First-principles data

Q: What does r²SCAN give for Gd3CoGe2 [Pnma]?
A: The formation enthalpy is -0.74 eV atom⁻¹.

Task: estimate the r²SCAN result for LaHfCuAs3 [P21/m].
Answer: DOS at E_F 0.38 per eV per atom

Q: What does r²SCAN+rVV10 give for Rb3CaSn2Cl9 [P-3m1]?
A: The rubidium 4p occupation number per atom is 6.0, the occupied Rb 4p band center relative to the valence band maximum is -11.35 eV, the tin 5s occupation number per atom is 1.9, the occupied Sn 5s band center relative to the valence band maximum is -5.11 eV, the tin 5p occupation number per atom is 1.4 and the chlorine 3p occupation number per atom is 5.6.

Task: estimate the r²SCAN result for RbK2PtO4 [I-4m2].
Answer: Bader volume averaged over Rb sites 23.4 Å^3, Bader volume averaged over K sites 19.6 Å^3, Bader volume averaged over Pt sites 20.4 Å^3 and Bader volume averaged over O sites 16.1 Å^3